First-principles data

transition-state theory on r²SCAN+rVV10 gives the reaction O-H* + SiH2(NEt2)2 → O-SiH2(NEt2)* + HNEt2 (SiH2(NEt2)2 = bis(diethylamino)silane) on amorphous SiO2 with 4.1 OH per nm² (1.45 nm² cell, gas at 10 Pa) (remark: this method missed its lab check on sticking probabilities; one patch of a glass that a learned potential made; the reference surface relaxed to a lower form; the slab has a lower form) an Arrhenius activation energy for reaction from the adsorbed state (250 °C) of 0.39 eV, a log10 of the frequency factor for reaction of the adsorbed molecule in s⁻¹ at 250 °C of 11.5, a log10 of the rate constant from the adsorbed state in s⁻¹ at 250 °C of 7.7, a log10(k_−1/s⁻¹) for the reverse step at 250 °C of 5.0 and a log10 γ (γ = reaction probability per collision) at 250 °C of -1.5.